First-principles data

Task: estimate the GGA-PBEsol result for cubic SnSrCl6 (space group Fm-3m) (remark: without LO-TO splitting).
Answer: highest Γ-point phonon frequency 328 cm⁻¹

Task: estimate the SevenNet-0 (machine-learned potential) result for CsRbAu2O4 (space group Amm2) (at 2 GPa) (remark: without LO-TO splitting).
Answer: highest Γ-point phonon frequency 553 cm⁻¹

Task: estimate the GGA-PBEsol result for trigonal Eu2O2Se (space group P-3m1) (uniaxial strain ε = -1% along [11-20]) (remark: without LO-TO splitting).
Answer: highest Γ-point phonon frequency 395 cm⁻¹

Q: What does HSE06 hybrid DFT give for orthorhombic AgKO2 (space group Pmmm) (remark: without LO-TO splitting)?
A: The highest Γ-point phonon frequency is 598 cm⁻¹.

Task: estimate the r2SCAN meta-GGA result for monoclinic Rb2HOBr (space group P21/m) (remark: without LO-TO splitting).
Answer: highest Γ-point phonon frequency 3766 cm⁻¹

Q: What does r2SCAN meta-GGA give for Ba2SeTe (space group R-3m) (remark: without LO-TO splitting)?
A: The highest Γ-point phonon frequency is 120 cm⁻¹.

Q: What does GGA-PBEsol give for tetragonal Co8W (space group I4/mmm) (remark: without LO-TO splitting)?
A: The highest Γ-point phonon frequency is 292 cm⁻¹.

Q: What does PET-MAD-S 1.6 (machine-learned potential) give for Ag2PbI4 (space group C2/m) (remark: without LO-TO splitting)?
A: The highest Γ-point phonon frequency is 121 cm⁻¹.

Q: What does PET-OMAD-S (machine-learned potential) give for monoclinic Ta2Ba2O7 (space group C2/m) (remark: without LO-TO splitting)?
A: The highest Γ-point phonon frequency is 856 cm⁻¹.

Q: What does r2SCAN meta-GGA give for tetragonal GaCd2LiTe4 (space group I-42m) (under 6 GPa) (remark: without LO-TO splitting)?
A: The highest Γ-point phonon frequency is 410 cm⁻¹.

Q: What does r2SCAN meta-GGA give for tetragonal BiZn4CsAs2 (space group P4/mmm) (under uniaxial strain of +2% in the [001] direction, other dimensions fixed) (remark: without LO-TO splitting)?
A: The highest Γ-point phonon frequency is 213 cm⁻¹.

Q: What does GGA-PBEsol give for orthorhombic Ni2Ta (space group Immm) (remark: without LO-TO splitting)?
A: The highest Γ-point phonon frequency is 256 cm⁻¹.

Q: What does PET-OMAD-S (machine-learned potential) give for tetragonal IrZn3 (space group I4/mmm) (with the lattice vectors of Zn3Al) (remark: without LO-TO splitting)?
A: The highest Γ-point phonon frequency is 182 cm⁻¹.

Task: estimate the BEEF-vdW result for tetragonal AlMn (space group P4/mmm) (under 5 GPa) (remark: without LO-TO splitting).
Answer: highest Γ-point phonon frequency 360 cm⁻¹

Task: estimate the HSE06 hybrid DFT result for Ti3Fe2Zn (space group P4/mmm) (remark: without LO-TO splitting).
Answer: highest Γ-point phonon frequency 370 cm⁻¹

Q: What does GGA-PBEsol give for ScAl5N6 (space group P-4m2) (-0.8% biaxial strain in the (110) plane) (remark: without LO-TO splitting)?
A: The highest Γ-point phonon frequency is 831 cm⁻¹.